{"formula": "Cl at the Σ = 9 (114)[1-10] symmetric tilt grain boundary in fcc Ir", "case": "on Ir sites, solute coverage 0.8 atoms/nm²", "xc": "r²SCAN + Landauer transport", "remark": "this method missed its lab check on pure metals' clean boundaries; a lower structure may exist; may not be converged", "solute-induced increase in specific grain boundary resistance [fΩ m²]": 0.024, "resistance–area product (RA) [fΩ m²]": 0.574, "mean electron reflection probability [%]": 54.0, "G/A (Landauer) [×10¹⁵ S/m²]": 0.9404}
{"formula": "Σ5 (210)[001] symmetric tilt GB in CsCl-type RuAl with Cu on Al sites", "case": "with 0.84 solute atoms per square nanometre", "xc": "LAK + Landauer transport", "remark": "the same calculation in r2SCAN missed its lab check on pure metals' clean boundaries; may not be converged", "solute-induced increase in specific grain boundary resistance [fΩ m²]": -0.060, "resistance–area product (RA) [fΩ m²]": 1.89, "mean electron reflection probability [%]": 71.5, "G/A (Landauer) [×10¹⁵ S/m²]": 0.3785}